optB88-vdW//r2SCAN+rVV10 run on amorphous SiO2 film surface with an areal OH density of 4.1/nm², reaction O-H* + Mo(PhEt)2 → O-Mo(PhEt)(PhEt·H)* (Mo(PhEt)2 = bis(ethylbenzene)molybdenum) at a full inhibitor layer of (dimethylamino)trimethylsilane (bound by SiMe3(NMe2) + H* → SiC3H9* + C2H7N; 2.8 per nm²), 1.45 nm² of surface per supercell (remark: not checked against measurements; a spectator ligand has slipped on or left its metal; an unconfirmed saddle; one patch of a glass that a learned potential made; the slab has a lower form) finished: transition-state energy relative to the separated reactants = 2.54 eV, reaction barrier from the adsorbed state = 3.51 eV, E_TS(inhibited) − E_TS(uninhibited), each at its best site = 3.04 eV
HSE06-D3(BJ)//r2SCAN+rVV10 run on amorphous Al2O3 with 7.2 OH per nm², carrying the product of O-H* + Ru(EtCp)2 → O-Ru(EtCp)* + EtCpH, reaction Ru(EtCp)* + H2 → RuH(EtCp)* + H* (with that H on an atom that held the fragment), 1.11 nm² cell (remark: not checked against measurements; one patch of a glass that a learned potential made; the slab has a lower form) finished: transition-state energy relative to the separated reactants = 0.69 eV, reaction energy from the separated reactants to the adsorbed products = -0.01 eV
rev-vdW-DF2//r2SCAN+rVV10 run on amorphous Si3N4 surface with 4.3 NH2 nm⁻² and 4.3 NH nm⁻², reaction N-H* + HfCl4 → N-HfCl3* + HCl at a full inhibitor layer of benzotriazole (bound by benzotriazole + NH2* → C6H4N3* + NH3; 3.4 per nm²), less one molecule per cell,, 1.16 nm² of surface per supercell (remark: not checked against measurements; from a constrained structure, not a true saddle; its edge-sharing tetrahedra may be unusually reactive; one patch of a glass that a learned potential made; the slab has a lower form) finished: transition-state energy relative to the separated reactants = 0.11 eV, reaction barrier from the adsorbed state = 1.19 eV, E_TS(inhibited) − E_TS(uninhibited), each at its best site = 1.18 eV
r2SCAN+rVV10 run on clean Ru(0001), reaction Ru(chd)(CO)3 → Ru(chd)(CO)2* + CO* (Ru(chd)(CO)3 = tricarbonyl(1,3-cyclohexadiene)ruthenium) at a full inhibitor layer of trimethoxy(propyl)silane (bound by Si(nPr)(OMe)3 → SiC6H15O3* + ½ H2; 1.9 per nm²), less one molecule per cell,, 1.57 nm² of surface per supercell (remark: not checked against measurements; an unconfirmed saddle) finished: transition-state energy relative to the separated reactants = -4.15 eV, E_TS(inhibited) − E_TS(uninhibited), each at its best site = -0.09 eV